Simulation summary

trigonal Hf2TaC2N (space group P3m1) | HSE06 | electronic DOS in a window of about ±0.2 eV centered on the Fermi energy 0.212 states/eV per atom
(100) tetragonal YScGa surface (space group P4/nmm), thickness t = 8.5 Å | LDA | electronic DOS in a window of about ±0.2 eV centered on the Fermi energy 1.421 states/eV per atom
Mg3RhPt2In3 (space group P31m), neutral Pt-on-Rh antisite, 54-atom cell, from the pure elements | PET-OMAD-S (machine-learned potential) | E_form -0.24 eV
tetragonal Nb8Pt (space group I4/mmm) | HSE06 (remark: doubtful: it includes the strain energy of another functional's geometry) | ΔEf -0.24 eV atom⁻¹